Computed values

## monoclinic MgZnBe4N4 (space group C2/m, #12)
DFT-r2SCAN results
net spin moment: 0.00 Bohr magnetons per atom

## monoclinic Hf2GeO6 (space group P21/c, #14)
DFT-r2SCAN results
net spin moment: 0.00 Bohr magnetons per atom

## trigonal Cu5TeS4 (space group P-3m1, #164)
HSE06+D3 results
formation energy per atom: -0.15 eV/atom

## rhombohedral HgInTe2 (space group R-3m, #166)
r²SCAN+rVV10 results
cell volume per atom: 28.5 Å³ per atom

## hexagonal MgNiFeSnSe4 (space group P63mc, #186)
r²SCAN+rVV10 results
formation energy per atom: -0.56 eV/atom

## rhombohedral FeCo (space group R-3m, #166)
DFT-r2SCAN results
net spin moment: 2.37 Bohr magnetons per atom
expt.: FeCo (CuZn type, Pm-3m): saturation moment per atom 2.35 μB (0 K, ordered state)

## V4C3N (space group R-3m)
DFT-r2SCAN results
bulk modulus B: 322 GPa

## monoclinic Ga4SnO8 (space group C2/m, #12), non-spin-polarized
r²SCAN+rVV10 results
formation energy per atom: -2.09 eV/atom